{"compound": "orthorhombic Pd3Cu13", "space_group": "Amm2", "system": "neutral antisite Pd on the Cu sublattice (site 3 of 7), calculated in a cell of 32 atoms", "method": "PBEsol", "electronic DOS in a window of about ±0.4 eV centered on the Fermi energy [states/eV per atom]": 0.333}
{"compound": "tetragonal Sr2Ag3GaAl4", "space_group": "P-4m2", "system": "neutral Ag vacancy (4-fold site), calculated in a cell of 30 atoms", "method": "HISS", "electronic DOS in a window of about ±0.4 eV centered on the Fermi energy [states/eV per atom]": 0.370}